Task: estimate the ωB97M-V/SMD//B3LYP-D4 result for the aqueous cleavage of the Si-Ge bond of SiH2(GeH3)-GeH3 (a cluster model of SiGe) by F⁻ (6 further explicit waters, etchant at 1 mol/L, associative path) (remark: this method missed its lab check; ωB97M-V's barriers for Ge and SiGe are far above those from measured etch rates).
Answer: Δ‡G at 25 °C (greatest increase from the reactants or any preceding local minimum) 73.5 kJ mol⁻¹, log10 k (Eyring, per bond, k in s⁻¹, 25 °C, 1 M etchant) -0.1 and decimal logarithm of the second-order Eyring rate coefficient per bond in dm³ mol⁻¹ s⁻¹ at 25 °C and infinite dilution -0.1

Q: What does LAK ΔSCF on r2SCAN geometries give for an O atom (neighbours Ga at 1.88 Å (which has 5 O), In at 2.08 Å (5 O), In at 2.10 Å (6 O)) in amorphous In-Ga-Zn-O (In:Ga:Zn = 3:2:1) (defect-free, quenched sample 8) (remark: not checked against measurements; a learned potential made the glass)?
A: The ΔEB(O 1s) with respect to the pristine-film O average is -0.47 eV.

Task: estimate the DFT (PBEsol) result for the band of the Si-N stretch of NH2 bonded to Si (mixed with the Si-N stretch of NH2 bonded to Hf and Si; 2 modes per cell) at the reacting site before the step N-HfCl2(NH2)* + NH3 → N-HfCl(NH2)2* + HCl (earlier: HfCl4 binds at N-H and loses Cl as HCl, then NH3 replaces the grafted group's Cl with NH2, releasing HCl) on β-Si₃N₄(0001) surface terminated with 6.0 NH₂ and 6.0 NH per nm² (1.5 nm² cell) (remark: not checked against measurements; less sure, as it couples to atoms that were held).
Answer: IIR per cell (E ⊥ surface) 28 km/mol

Q: What does r2SCAN on r2SCAN+rVV10 geometries give for a C atom (bonded to 3 H and C; one of 4 alike) of intact adsorbed Zr(NEtMe)4 on bare m-ZrO₂(-111) surface (coverage 0.75 per nm²)?
A: The ground-state partial charge on C from Bader analysis is 0.01 e, the Bader charge on C in the core-hole state, including the charge of the hole is -1.09 e, the change in adsorbate Bader electron population from the ground state to the core-hole state (overestimates electron transfer) is 0.12 and the range of initial-state C 1s core-level shifts among like atoms (max − min) is 0.21 eV.

Q: What does DFT (r2SCAN) give for a vacancy of Cd in zinc-blende CdTe (space group F-43m) (in its lowest form at each charge) (remark: not checked against measurements)?
A: The (0/-2) thermodynamic transition level above the valence band edge is 0.22 eV, the rate of change with pressure of ET − EV for the (0/-2) level is -69 meV/GPa and the rate of change with pressure of EC − ET for the (0/-2) level is 148 meV/GPa.

Task: estimate the r2SCAN + T-matrix and Boltzmann transport result for a Se substitutional on O (Se_O) in β-Ga₂O₃ (space group C2/m) (threefold (two octahedral Ga neighbors) O site, charge +2, Se relaxed off the site, no free-carrier scattering, averaged over directions) (remark: this method missed its lab check on dopants that give free carriers; the defect's scattering is probably a little low).
Answer: threshold defect concentration (10% decrease in lattice thermal conductivity κ_lat, 300 K) 2.1e+19 cm⁻³ and threshold defect concentration (50% decrease in lattice thermal conductivity κ_lat, 300 K) 3.3e+20 cm⁻³

Task: estimate the harmonic transition-state theory on rev-vdW-DF2 result for the reaction AlH3(N(CH3)3)* → AlH3* + N(CH3)3* on Al/Ir-terminated IrAl(110) precovered with 9.8 F per nm² (1.02 nm² cell) (remark: this method missed its lab check on clean surfaces' barriers; the surface itself rearranges; a bond is so stretched that an adsorbate may be little more than its pieces; the layer rearranges into a lower form than its reference; it may split as it lands; the layer has a lower arrangement that the search missed; counts from the reactant's rearranged layer; the search may have missed a lower arrangement of the layer; may include a further rebuilding of the surface; no saddle was found on the path; may be too fast, as any rise to the separated fragments isn't counted).
Answer: log10 of the forward rate coefficient in s⁻¹ at 200 °C 6.1, log10 of the forward rate coefficient in s⁻¹ at 300 °C 7.8 and log10 of the forward rate coefficient in s⁻¹ at 400 °C 9.0

Task: estimate the HSE06 on r2SCAN geometries result for an In atom (bonded to 5 O; 2.96 Å from the defect) at an O vacancy (charge 0; the missing O was bonded to 3 In and 1 Zn; nearest metals In at 2.0 Å, In at 2.1 Å, In at 2.5 Å, Zn at 2.8 Å and In at 3.0 Å) in amorphous indium-zinc oxide (2:1 In:Zn) (remark: such values missed their lab check, which had only other elements; a learned potential made the glass; it may ionize in a larger cell).
Answer: ¹¹⁵In NMR quadrupolar coupling parameter C_Q -223 MHz

Task: estimate the RPBE on r2SCAN geometries result for a knocked-on arsenic atom in AlAs (space group F-43m) (bonded to 4 Al, 144-atom cell at 0 K, kicked along [1 0.08 0.09], 55° from pointing at a bonded neighbour, on a line that passes 1.5 Å from the Al atom 4.5 Å ahead, one trajectory after a recoil of 14.3 eV) (remark: not checked against measurements).
Answer: trajectory maximum of E_pot − E_pot(perfect crystal) 10.68 eV

Task: estimate the r2SCAN ΔSCF on r2SCAN+rVV10 geometries result for a surface O atom (bonded to 3 Ru, and to W of the adsorbate; level with the adsorbate-free surface's top heavy atom) beside intact adsorbed WOCl4 on Ru(0001), with a quarter layer of O in hcp hollows (2×2) (coverage 0.99 per nm²) (remark: its lab check passed, but had no case like this; at best metastable, as a reacted form is lower).
Answer: EB(O 1s) (EF = 0, calibrated to one experimental line) 531.04 eV

Task: estimate the rev-vdW-DF2 on r2SCAN+rVV10 geometries result for one F atom on a suspended h-BN monolayer with a N-centred tetravacancy (the N and its three nearest neighbours removed) (remark: r2SCAN+rVV10 missed the one such barrier measured; bonds of the sheet break open; a lower site may be missing; only between two bound sites, not for getting free; leaving the opening costs more; partly strain, at r2SCAN+rVV10's lattice constant).
Answer: penetration barrier through the sheet from the landing site 0.64 eV

Task: estimate the DD-PBE0 on HSE06 geometries result for the vacancy-Ga pair (V_N–Ga_Al) in AlN (charge +2, spin 1/2, about Cs symmetry, nucleus: N with 4 Al at 1.84 to 1.92 Å, 3.71 Å from the atom with the most spin, mean of 2 alike).
Answer: isotropic part of the nitrogen-14 hyperfine tensor 4.77 MHz, ¹⁴N anisotropic hyperfine constant b (A∥ = a + 2b) 1.58 MHz, ¹⁴N NQCC 0.45 MHz and spin-up minus spin-down electron count in the atom's Voronoi cell 0.029 electrons

Task: estimate the r2SCAN+rVV10//rev-vdW-DF2 result for the formation of Ti(C₆H₆)* and C₆H₆* from Ti(C₆H₆)₂* on (021)-oriented C49-TiSi₂ with silicon termination (axis convention a < c < b) (remark: the same calculation in rev-vdW-DF2 missed its lab check; the path may rise further; only an estimate, as no saddle converged).
Answer: Ea from the adsorbed reactant 0.14 eV and ETS − E(gas-phase reactant) -0.84 eV

Q: What does DFT (r2SCAN) give for an O atom (bonded to 3 In and 1 Zn; 3.51 Å from the defect) at an O vacancy (charge +2; the missing O was bonded to 2 In and 1 Zn; nearest metals Zn at 2.2 Å, In at 2.6 Å, In at 2.6 Å, Zn at 2.9 Å and In at 3.1 Å) in amorphous In-Ga-Zn-O (In:Ga:Zn = 3:1:2) (remark: not checked against measurements; a learned potential made the glass; without the cell's charged background, about 0.2 eV higher per unit of positive charge; with the core hole its sign may differ)?
A: The O 1s BE shift (initial state only) vs. mean O BE of the defect-free film is 0.25 eV and the initial-state O 1s core-level binding energy shift relative to the same atom in the defect-free structure is 0.20 eV.

Q: What does r2SCAN ΔSCF give for an O atom (of a hydroxyl; neighbours Ga at 1.93 Å (which has 5 O), In at 2.34 Å (6 O), In at 2.40 Å (5 O); H at 0.984 Å; 0.98 Å from the defect) at interstitial H (charge -1; as a hydroxyl; nearest metals Ga at 2.4 Å, In at 2.5 Å, In at 2.7 Å, In at 2.9 Å and In at 3.0 Å) in amorphous indium-gallium oxide (2:1 In:Ga) (remark: a learned potential made the glass; the structure isn't a minimum in HSE06; it may ionize in a larger cell; metals trap two of the electrons, and in HSE06 such forms are almost never as stable as charge +1; without the cell's charged background, about 0.2 eV higher per unit of positive charge)?
A: The ΔEB(O 1s) with respect to the pristine-film O average is 1.71 eV.

Task: estimate the HSE06//r2SCAN+rVV10 result for the removal of one surface atom as H2O(g) on initially clean α-Al₂O₃(0001) surface after adsorption of 7.3 HF molecules per nm² (1.37 nm² cell) (remark: not checked against measurements; a rebuilt layer, which a real surface needn't reach; an upper bound).
Answer: lowest removal energy found among the sites, with any ligands supplied by the surface 1.77 eV

Task: estimate the transition-state theory on RPBE//r2SCAN+rVV10 result for the reaction GeH4(g) → GeH3* + H* (dissociative adsorption) at the two atoms of one dimer (bare As and bare As) on bare c(4×4)β-reconstructed GaAs(001) surface (the dimer is the middle one of its block, 1.28 nm² cell) (remark: r2SCAN+rVV10 missed its lab check on barriers).
Answer: decadic logarithm of the rate per available site in 1/s, from the gas phase over the barrier, at 1 Torr and 400 °C -10.4, decadic logarithm of the rate per available site in 1/s, from the gas phase over the barrier, at 1 Torr and 550 °C -7.9 and decadic logarithm of the rate per available site in 1/s, from the gas phase over the barrier, at 1 Torr and 700 °C -6.1

Q: What does r2SCAN ΔSCF on r2SCAN+rVV10 geometries give for an O atom (in CH4InO; bonded to H and In; accepting 2 H bonds from O) of the adsorbed product of the step O-InMe2* + H2O → O-InMe(OH)* + CH4 (earlier: InMe3 binds at O-H and loses Me as CH4) on rutile SnO₂(110) bearing terminal and bridging OH at 4.7 and 4.7 nm⁻² respectively (coverage 0.78 per nm²) (remark: not checked against measurements; the product may have lower forms)?
A: The oxygen 1s core-electron binding energy shift (ΔCEBE) from O bonded to 2 H in gaseous H₂O is -2.56 eV, the initial-state contribution to the oxygen 1s chemical shift from oxygen with 2 bonded hydrogen neighbours in H₂O vapour is 0.46 eV and the O 1s BE shift due to final-state effects, referenced to O with 2 bonded H neighbors in H₂O vapor is -3.02 eV.

Q: What does PBEsol on HSE06 geometries give for the Si-C pair (Si_B–C_N) in hexagonal BN (at the measured lattice, charge +1, spin 1/2, about Cs symmetry, nucleus: N with 3 B at 1.44 to 1.46 Å, 2.57 Å from the atom with the most spin, mean of 2 alike)?
A: The isotropic part of the nitrogen-14 hyperfine tensor is 0.35 MHz, the ¹⁴N anisotropic hyperfine constant b (A∥ = a + 2b) is 1.27 MHz, the ¹⁴N NQCC is -0.52 MHz and the spin-up minus spin-down electron count in the atom's Voronoi cell is 0.025 electrons.

Task: estimate the HSE06 at r2SCAN's lattice result for the O-Hf pair (Oᵢ–Hf_Y) in cubic Y₂O₃ (charge -1, C1 symmetry, local vibrational mode: the 3rd highest of 3, mostly of atoms other than the defect's O) (remark: its lab check passed, but had no case like this; may lie within the host's longitudinal optical band).
Answer: harmonic vibrational wavenumber 628 cm-1

Q: What does r2SCAN+rVV10 give for a surface O atom (bonded to H and Si; donating an H bond to N; 1.2 Å below the adsorbate-free surface's top heavy atom) beside reacted NH3 (split into CH5N (with CH3 from the slab, with no bond to the surface) and H (on O)) on α-cristobalite SiO₂(101) surface with 4.9 OCH₃ groups per nm² (coverage 0.61 per nm²) (remark: other products may be lower)?
A: The bond distance R(O–H) is 1.03 Å, the bond distance R(O–Si) is 1.60 Å and the hydrogen-bond distance from the donated H to the N acceptor is 1.61 Å.

Q: What does r2SCAN on PBEsol geometries give for Nb randomly substituted for Ir in Ir (space group Fm-3m) (5.8 per 100 lattice sites)?
A: The estimated relative weight of Ir states in the Fermi-level PDOS is 97 % and the estimated relative weight of Nb states in the Fermi-level PDOS is 3 %.

Task: estimate the rev-vdW-DF2//r2SCAN+rVV10 result for the reaction Fe* + 2 Cl* + 2 Hhfac(g) → Fe vacancy + Fe(hfac)2(g) + 2 HCl(g) at a top Fe atom (originally bonded to 5 Cl) on FeCl₂ surface with (10-14) orientation (1.50 nm² cell) (remark: r2SCAN+rVV10 missed its lab check on which materials etch; includes a rearrangement of the surface; its electronic state is in doubt; the vacancy's form may be peculiar to r2SCAN+rVV10).
Answer: total reaction energy per atom removed 0.71 eV

Q: What does HSE06 on r2SCAN geometries give for a Zn atom (bonded to 4 O at 1.91 to 2.03 Å) (the highest in coupling of 3 such) in amorphous indium-zinc oxide (1:5 In:Zn) (defect-free, quenched sample 4) (remark: such values missed their lab check; a learned potential made the glass)?
A: The ⁶⁷Zn quadrupole coupling constant (C_Q) is 26.5 MHz.

Q: What does ωB97M-V/SMD//B3LYP-D4 give for the 1st TS for Ge-Si cleavage with OH⁻(aq) as the etching species and the Ge(SiH₃)(OH)₂-SiH₃ cluster standing in for SiGe (2 further explicit waters, etchant at 1 mol/L, associative path; at this point: Ge-O forms and H transfer)?
A: The Wiberg bond order between the central Ge and the leaving Si is 0.94, the net atomic charge of the germanium centre from intrinsic atomic orbitals is 0.87 e, the IAO partial charge of the leaving silicon atom is 0.41 e and the Ge-O Wiberg bond order (forming bond) is 0.06.

Task: estimate the optB86b-vdW on r2SCAN geometries result for Fe migration by the vacancy mechanism in HfC (space group Fm-3m) (on Hf's site, paired with a vacancy of Hf).
Answer: local magnetic moment on Fe in the transition state 1.44 μ_B

Task: estimate the harmonic transition-state theory on rev-vdW-DF2 result for CH₃CH₂CH₂* dissociating to CH₃CH₂CH* + H* on Al/Cu-terminated θ-CuAl₂(101) (remark: this method missed its lab check on barriers).
Answer: log10 of the forward rate coefficient in s⁻¹ at 200 °C 0.5, log10 of the forward rate coefficient in s⁻¹ at 300 °C 2.6, log10 of the forward rate coefficient in s⁻¹ at 400 °C 4.1 and log₁₀(k_−1/s⁻¹), reverse step, per site with θ = 1 for each reacting adsorbate, T = 300 °C 6.8

Task: estimate the ωB97M-V//ωB97X-D3(BJ) result for the oxidative addition Rh(CH₂CHCH₂)(CO)(g) + HF(g) → RhH(CH₂CHCH₂)F(CO)(g) (remark: this method missed its lab check on activation energies).
Answer: activation enthalpy at 298 K relative to the separated reactants on the singlet surface 35.8 kJ mol⁻¹

Task: estimate the DFT (r2SCAN) result for an O atom (bonded to 1 In, 1 Ga and 2 Zn; 3.61 Å from the defect) at an O vacancy holding one H (charge -1; as H on metal; the missing O was bonded to 2 In, 1 Ga and 1 Zn; nearest metals In at 1.7 Å, Ga at 1.8 Å, Zn at 2.3 Å, In at 2.5 Å and Zn at 3.8 Å) in amorphous In-Ga-Zn oxide (In:Ga:Zn = 4:1:1) (remark: such values missed their lab check; a learned potential made the glass; metals trap two of the electrons, and in HSE06 such forms are almost never as stable as charge +1).
Answer: C_Q (e²qQ/h) of ¹⁷O -3.06 MHz and EFG tensor asymmetry 0.70

Task: estimate the harmonic transition-state theory on r2SCAN+rVV10//rev-vdW-DF2 result for the reaction CoCp(CO)* → Co(CO)* + (Cp)* on Co(0001) (remark: the same calculation in rev-vdW-DF2 missed its lab check on barriers; a ligand is bound by another atom than usual; the saddle has no imaginary mode on a rigid slab; its magnetic state may differ from rev-vdW-DF2's; the barrier may be far too high, as the path may not begin at the reactant's lowest pose).
Answer: log₁₀(k_−1/s⁻¹), reverse step, per site with θ = 1 for each reacting adsorbate, T = 300 °C 10.0

Task: estimate the r2SCAN ΔSCF on r2SCAN+rVV10 geometries result for a C atom (in C9H17N2Zr; bonded to H, 2 C and Zr; one of 5 alike) of the adsorbed product of the step O-H* + ZrCp(NMe2)3 → O-Zr(C5H5)(NMe2)2* + HNMe2 on amorphous Ta₂O₅ surface with OH at an areal density of 4.7 nm⁻² (coverage 0.79 per nm²) (remark: not checked against measurements; one small patch, and a learned potential made the glass; the surface is metastable, as it has a lower form; the product may have lower forms).
Answer: C 1s XPS binding-energy shift vs. the C with H, 2 C and Zr neighbors in gas-phase CpZr(NMe2)3 -0.26 eV, initial-state part of the C 1s shift (relative to C bonded to H, 2 C and Zr in gaseous ZrCp(NMe2)3) 0.59 eV and final-state (screening) part of the C 1s shift (relative to C bonded to H, 2 C and Zr in gaseous ZrCp(NMe2)3) -0.85 eV

Q: What does LAK on r2SCAN geometries give for an O atom (bonded to 1 In and 3 Zn; 3.49 Å from the defect) at interstitial H (charge +1; as a hydroxyl; nearest metals Zn at 2.4 Å, Zn at 2.6 Å, Ga at 2.6 Å, In at 2.8 Å and Ga at 2.8 Å) in amorphous In-Ga-Zn oxide (In:Ga:Zn = 1:1:2) (remark: such values missed their lab check; a learned potential made the glass)?
A: The C_Q (e²qQ/h) of ¹⁷O is 2.16 MHz.